Simulation summary

PdTa2S6 (No. 12) by r2SCAN+D3(BJ) → formation energy -1.06 eV per atom
AlRhHf (No. 62) by rev-vdW-DF2 (remark: doubtful: it includes the strain energy of another functional's geometry) → formation energy -0.90 eV per atom
Ti4S6TeSe (No. 8) by mBEEF (remark: doubtful: it includes the strain energy of another functional's geometry) → formation energy -1.29 eV per atom
Ni4Pt5Fe4 (No. 87) by PET-OMat-S (machine-learned potential) → formation energy -0.15 eV per atom